Crystal & Symmetry & Case & Functional & Remark & Result \\
\hline
monoclinic HfO$_2$ & - & Si$_{Hf}$-Ca$_{Hf}$ & HSE06 & the host may rearrange around Ca_Hf–Si_Hf(+1); a lower state of Ca_Hf–Si_Hf(+1) may be missing; shallow levels aren't counted & highest stable charge state q$_{max}$ 1 e \\
α-Al$_2$O$_3$ & - & v$_{O}$-Ge$_{Al}$ & HSE06 & Ge_Al–v_O can rearrange into a lower defect; shallow levels aren't counted & highest stable charge state q$_{max}$ 3 e \\
4H-SiC & - & Sc$_{Si}$-Ga$_{Si}$ & HSE06 & shallow levels aren't counted & highest stable charge state q$_{max}$ 0 e; lowest charge at which the defect is stable -2 e \\
wurtzite AlN & P63mc & Ge on Al's site next to Zn on Al's site & HSE06 & shallow levels aren't counted & highest stable charge state q$_{max}$ 1 e; lowest charge at which the defect is stable -2 e \\
Si & - & Pt$_{Si}$-Al$_{Si}$ & HSE06 & shallow levels aren't counted & highest stable charge state q$_{max}$ 1 e; lowest charge at which the defect is stable -1 e \\
wurtzite GaN & P63mc & Li on Ga's site next to interstitial Li & HSE06 & shallow levels aren't counted & highest stable charge state q$_{max}$ 1 e; lowest charge at which the defect is stable -1 e \\
monoclinic ZrO$_2$ & P2$_1$/c & Mg$_{Zr}$-La$_{Zr}$ & HSE06 & the host may rearrange around La_Zr–Mg_Zr(+1); a lower state of La_Zr–Mg_Zr(+1) may be missing; shallow levels aren't counted & highest stable charge state q$_{max}$ 1 e \\
low quartz (SiO$_2$) & - & Li$_{i}$-Ga$_{Si}$ & HSE06 & Ga_Si–Li_i can rearrange into a lower defect; shallow levels aren't counted & highest stable charge state q$_{max}$ 1 e \\